Simulation summary

When PTeSe₃ (P2₁/c, #14) is calculated with r2SCAN+rVV10, the effective mass of electrons in the layer plane is 2.1 m_0, the m_e* (DOS) is 1.9 m_0, the effective density of states in the conduction band at 300 K is 6.5e+19 cm^-3, the gap to the next-higher conduction band is 0.00 eV, the hole effective mass m_p* is 1.4 m_0 and the in-plane hole effective mass is 1.4 m_0. When paraelectric LiNbO₃ is calculated with r2SCAN, the energy above the hull (EAH) is 32 meV atom⁻¹, the cohesive energy is 6.07 eV per atom and the crystallographic density D_x is 4.62 g cm⁻³. When LiNbO3 (trigonal, R3c) is measured, the density is 4.64 g/cm³ (X-ray density). When HfWCr4 (F-43m) is calculated with r2SCAN, the number of 5d electrons per hafnium atom in filled states is 3.0, the occupied Hf 5d band center relative to the Fermi level is -2.53 eV, the number of 5d electrons per tungsten atom in filled states is 4.9, the occupied W 5d band center relative to the Fermi level is -2.58 eV, the number of 3d electrons per chromium atom in filled states is 5.2 and the occupied Cr 3d band center relative to the Fermi level is -2.20 eV. When YCrC₂ (P6₃/mmc, #194) is calculated with r2SCAN, the electronic density of states at the Fermi level N(E_F) is 0.38 per eV per atom. We ran r2SCAN on LiTl (Cmce, #64) and found that its electronic density of states at the Fermi level N(E_F) is 0.33 per eV per atom. We ran r2SCAN on Ta₄Fe₄Si₇ (I4/mmm, #139) and found that its shear elastic modulus is 132 GPa, its Young's modulus is 326 GPa, its transverse contraction ratio is 0.24, its crystallographic density D_x is 9.69 g cm⁻³, its B is 208 GPa and its universal anisotropy index A^U is 0.07. We ran r2SCAN+rVV10 on C6H6BrN5 (P21) and found that its average Bader volume per C atom is 9.8 Å3, its average Bader volume per H atom is 4.7 Å3, its average Bader volume per N atom is 13.7 Å3 and its average Bader volume per Br atom is 43.3 Å3. We ran r2SCAN on Sc3CuSe (Cmcm) and found that its average partial charge on scandium by Bader partitioning is 1.36 e, its average partial charge on copper by Bader partitioning is -2.36 e and its average partial charge on selenium by Bader partitioning is -1.73 e. When PdGeTe (Pca2₁, #29) is calculated with r2SCAN, the ε_2^inter(0.5 eV) is 15, the ε_2^inter(0.75 eV) is 26, the ε_2^inter(1 eV) is 26, the ε_2^inter(1.25 eV) is 32, the ε_2^inter(1.5 eV) is 39 and the ε_2^inter(2 eV) is 32. When Li₂Ag₄P₆O₁₈·2H₂O (P1̄, #2) is calculated with r2SCAN shifted to the HSE06 gap, the refractive index at 589 nm at 48° to the c axis is 1.63, the 589 nm refractive index along an indicatrix axis inclined at 3° to b is 1.65 and the real part of the refractive index at 589 nm with the electric field 36° off the a axis is 1.67. We ran r2SCAN on Pt₃GaB (R32, #155) and found that its real relative permittivity (n² − k²) at 633 nm is -4.6 and its imaginary part of the dielectric function at 633 nm is 23. When CaPtCd2 (Pnma) is calculated with r2SCAN, the abs. cross section per particle volume (small sphere in water, 400–700 nm) is 25 μm²/μm³ and the abs. cross section per particle volume (small sphere in water, 700–1350 nm) is 4.9 μm²/μm³. We ran r2SCAN + spin-orbit coupling on SrPdS₂ (Cmcm, #63) and found that its VB spin splitting is 0.00 meV, its k-linear spin-splitting coefficient of the valence band is 0.00 eV Å, its conduction-electron spin splitting is 0.00 meV and its linear spin-splitting coefficient of the conduction band is 0.00 eV Å. When C₁₂H₂₀OS₄ (P1̄, #2) is calculated with r2SCAN+rVV10, the mean atomic volume is 9.5 Å³ per atom. We ran r2SCAN on Ti₆RuSb₂ (P6̄2m, #189) and found that its magnitude of e²qQ/h at the Sb site is 77.9 MHz and its Sb NQR frequency ν_NQR (highest line) is 23.4 MHz. When Sb₁₆S₃ (R3̄m, #166) is calculated with r2SCAN+rVV10, the density of states at the Fermi energy including spin-orbit interaction is 0.11 per eV per atom. We ran HSE06 on La₂MgS₄ (Pnma, #62) and found that its computed band gap is 3.71 eV. We ran r2SCAN on Dy₂Au₂In (P4/mbm, #127) and found that its width of the hyperbolic frequency range is 0.00 eV and its ⟨ε_2^inter⟩ (800–2500 nm) is 39. When Na3Tl3IrO8 (R-3m) is calculated with r2SCAN, the magnetic moment is 0.07 μ_B/atom. We ran r2SCAN on La₅Ni₂Si (I4/mcm, #140) and found that its width of the hyperbolic frequency range is 0.00 eV and its ⟨ε_2^inter⟩ (800–2500 nm) is 50. We ran r2SCAN+rVV10 on Fr₆SnBr₈ (R3̄, #148) and found that its minimum tin–bromine bond distance d_min is 3.00 Å and its minimum francium–bromine bond distance d_min is 3.64 Å. When SrZnOS (Pnma, #62) is calculated with r2SCAN, the stiffness coefficient c11 is 148 GPa, the stiffness coefficient c12 is 25.8 GPa, the stiffness coefficient c13 is 37.2 GPa, the stiffness coefficient c22 is 122 GPa, the stiffness coefficient c23 is 53.1 GPa and the stiffness coefficient c33 is 94.3 GPa. When Ta3VMo4 (P4/mmm) is calculated with r2SCAN, the principal component of the electric field gradient at the vanadium site is -0.70 ×10²¹ V/m², the quadrupole asymmetry parameter for vanadium is 0.00, the magnitude of e²qQ/h at the V site is 0.885 MHz and the V NQR frequency ν_NQR (highest line) is 0.190 MHz. When Ti₈CN₂ (C2/m, #12) is calculated with r2SCAN, the minimum titanium–nitrogen bond distance d_min is 2.01 Å and the minimum titanium–carbon bond distance d_min is 2.06 Å. When Ca₄Ag₃Si (R3̄m, #166) is calculated with r2SCAN, the ΔH_f is -0.35 eV per atom. We ran r2SCAN on BiNbSe2 (R-3m) (remark: metallic, and in good metals electrons carry most of the heat) and found that its B/G is 3.87, its longitudinal sound velocity is 3.39 km/s, its transverse sound velocity is 1.48 km/s, its average sound velocity is 1.68 km/s, its Debye temperature T_D is 172 K and its glass limit of κ_lat is 0.42 W/mK. We ran r2SCAN+rVV10 on Rb₂KAt₃ (P3̄m1, #164) and found that its m_e* (DOS) is 0.28 m_0, its effective density of states in the conduction band at 300 K is 3.7e+18 cm^-3, its gap to the next-higher conduction band is 1.26 eV, its hole effective mass m_p* is 2.2 m_0, its hole density-of-states effective mass is 3.7 m_0 and its valence-band effective DOS at 300 K is 1.8e+20 cm^-3. We ran r2SCAN on CoNi₃Al₄ (P4/mmm, #123) and found that its bulk resistivity times mean free path along the axis where the product is largest is 23.3 ×10⁻¹⁶ Ω m². We ran r2SCAN on CaFeSi (P4/nmm, #129) and found that its ΔH_f is -0.37 eV per atom. We ran HSE06 on Li3Ag(NO3)4 (R32) and found that its computed minimum vertical gap between the valence and conduction bands is 4.13 eV and its computed E_g (with SOC) is 4.02 eV. We ran r2SCAN on NaBaLaH6 (P3) and found that its average partial charge on sodium by Bader partitioning is 0.85 e, its average partial charge on barium by Bader partitioning is 1.43 e, its average partial charge on lanthanum by Bader partitioning is 1.86 e and its average partial charge on hydrogen by Bader partitioning is -0.69 e. We ran r2SCAN on FePd₂Au (R3m, #160) and found that its ΔH_f is -0.09 eV per atom.